First-principles data

When interstitial aluminum (Al<sub>i</sub>) in PtAl in P2<sub>1</sub>3, no. 198 is calculated with PBEsol (remark: not checked against measurements; its lowest form is Al on Pt's site plus Pt interstitial), the effective E<sub>f</sub> of the defect in stoichiometric material at 300 °C is 4.66 eV and the pair binding energy (positive if bound) for Al on Pt's site and Pt interstitial is 1.78 eV.
We ran r2SCAN on substitutional F on the O site in amorphous Ga-Zn-O (Ga:Zn = 2:1) (O site, d(Ga–O) = 1.84, 1.86, 1.89 Å in the defect-free cell) (remark: a learned potential made the glass; not checked against measurements; one site in one model) and found that its energy change on filling the oxygen vacancy from ½F<sub>2</sub> (charge 0 before and +1 after, Fermi level at the conduction band edge, negative if favourable) is -4.21 eV and its energy change on filling the oxygen vacancy from ½F<sub>2</sub> (charge +2 before and +1 after, Fermi level at the conduction band edge, negative if favourable) is -4.99 eV.
We ran PBE0-D3(BJ)//ωB97X-D3(BJ) on gaseous Ge(O)Me (name: methyloxogermanium) (remark: not checked against measurements) and found that its ionization energy without geometry relaxation is 9.03 eV, its adiabatic IP is 8.07 eV, its EA_v is 1.71 eV, its adiabatic EA is 1.95 eV and its first VDE of the corresponding monoanion is 2.01 eV.
We ran PBEsol (partly with r2SCAN force constants) + T-matrix and Boltzmann transport on substitutional hafnium on the boron site (HfB) in c-boron arsenide (Hf relaxes away from the ideal site, net defect charge +1, phonon scattering by carriers not included) (remark: the same calculation in r2SCAN missed its lab check on dopants that give free carriers; from a small supercell, whose images affect the defect strongly) and found that its defect density required to reduce the lattice thermal conductivity by 10% at 300 K is 3.2e+17 cm⁻³ and its defect density required to reduce the lattice thermal conductivity by 50% at 300 K is 3.2e+18 cm⁻³.
We ran r2SCAN+rVV10 on rescaled rev-vdW-DF2 geometries on Br in place of one Ru atom 3.0 Å below the Ru(10-10) surface (remark: the same calculation in rev-vdW-DF2 missed its lab check on pure metals) and found that its energy to replace one ruthenium atom with bromine, referred to gaseous HBr less half a molecule of H<sub>2</sub> and to solid ruthenium is 4.65 eV and its energy of segregation from the corresponding site 4.6 Å deep to this site (negative if favorable) is -0.02 eV.
We ran r2SCAN+rVV10 on polar orthorhombic (Pca21) HfO<sub>2</sub> ((001) growth plane, -1% biaxial strain) and found that its mean atomic charge of Hf from Bader analysis is 2.73 e and its mean atomic charge of O from Bader analysis is -1.36 e.
When the ionization of [VF(H<sub>2</sub>O)<sub>5</sub>]²⁺ in water to H⁺ and the conjugate base [VF(OH)(H<sub>2</sub>O)<sub>4</sub>]⁺ is calculated with ωB97M-V/SMD//B3LYP-D4 with 12 explicit outer waters (remark: this method missed its lab check; the method's mean absolute error on like measurements is 1.6 log units), the acid ionization constant (pK_a) at 25 °C is 2.2 and the Δ<sub>r</sub>G⦵(25 °C) is 12.8 kJ/mol.
When gaseous HfF4(C2H4) (name: (ethylene)tetrafluorohafnium) is calculated with ωB97M-V without VV10//ωB97X-D3(BJ) (remark: not checked against measurements), the electronic contribution to the mean static polarizability is 8.99 Å^3.
We ran LAK on r2SCAN geometries on a Ga atom (bonded to 4 O; 3.79 Å from the defect) at an O vacancy holding one H (charge -1; as H on metal; the missing O was bonded to 3 Ga; nearest metals Ga at 1.4 Å, Zn at 2.0 Å, Ga at 2.3 Å, Zn at 3.0 Å and Ga at 3.2 Å) in amorphous mixed oxide of indium, gallium and zinc in the atomic proportions 1:2:1 (remark: such values missed their lab check; a learned potential made the glass; metals trap two of the electrons, and in HSE06 such forms are almost never as stable as charge +1; the sign means little, as η is near 1) and found that its nuclear quadrupole coupling constant C_Q of ⁷¹Ga is -10.3 MHz.
We ran r2SCAN on aluminum substituted for zirconium in a stack of orthorhombic Hf<sub>0.5</sub>Zr<sub>0.5</sub>O<sub>2</sub> sandwiched between TiN(111) electrodes with 5.6 extra oxygen atoms per square nanometer (host: orthorhombic Hf<sub>0.5</sub>Zr<sub>0.5</sub>O<sub>2</sub>, site coordination: 7 O, separation from the outer electrode plane at interface 1: 5.4 Å, density: 6.3×10¹³ cm⁻²) (remark: one site in one model; the oxide holds a little charge at the Fermi level) and found that its charge state q(E<sub>F</sub> = E<sub>F</sub>,electrode) is -1 e.
We ran r2SCAN+rVV10 on the wurtzite polymorph of Al<sub>0.83</sub>Sc<sub>0.17</sub>N with 2.08 vacancies per 100 cation sites charge-balanced by 2.08 vacancies per 100 N sites (zero pressure, one Al<sub>39</sub>Sc<sub>8</sub>N<sub>47</sub> SQS) and found that its mean atomic charge of Al from Bader analysis is 2.49 e, its mean atomic charge of Sc from Bader analysis is 1.89 e and its mean atomic charge of N from Bader analysis is -2.39 e.
When V_S–C_S vacancy–substitution complex, coplanar, in isolated monolayer 2H-WS<sub>2</sub> is calculated with r2SCAN+rVV10 (remark: not checked against measurements), the pair binding energy (positive if bound) for neutral defects is -0.05 eV.
When polar orthorhombic (Pca21) Hf<sub>0.5</sub>Zr<sub>0.5</sub>O<sub>2</sub> ((001) film, ε<sub>xx</sub> = ε<sub>yy</sub> = -2%, single SQS cell (Hf<sub>16</sub>Zr<sub>16</sub>O<sub>64</sub>), lowest unconstrained switching pathway found, 32 f.u. switched) is calculated with HSE06 on r2SCAN+rVV10 geometries (remark: not checked against measurements; the path passes a structure below both polar states), the ferroelectric switching barrier is 33.0 meV per formula unit.
When an In atom (bonded to 6 O; 3.80 Å from the defect) at an O vacancy holding two H (charge 0; as two H on metals; the missing O was bonded to 2 Ga and 1 Zn; nearest metals Ga at 1.7 Å, Ga at 1.9 Å, Zn at 2.0 Å, Zn at 3.8 Å and In at 3.9 Å) in amorphous InGaZnO4 is calculated with HSE06 on r2SCAN geometries (remark: such values missed their lab check, which had only other elements; a learned potential made the glass; the sign means little, as η is near 1), the ¹¹⁵In NQCC (C_Q) is -255 MHz.
When the surface reaction C<sub>2</sub>H<sub>2</sub>(ad) → 2 CH(ad) on the Si-terminated (011) face of IrSi (lattice constants b < a < c) is calculated with RPBE//rev-vdW-DF2 (remark: a much lower path may exist), the forward barrier E<sub>a</sub>,fwd, referenced to the adsorbed reactant is 2.28 eV and the apparent activation energy relative to the gas-phase reactant is 0.71 eV.
When the reaction PH<sub>2</sub>(SiH<sub>3</sub>)(g) + e⁻ → PH<sub>2</sub>⁻(g) + SiH<sub>3</sub>(g) is calculated with PBE0-D3(BJ)//ωB97X-D3(BJ) (remark: not checked against measurements), the reaction threshold energy from thermochemistry at 0 K is 1.81 eV.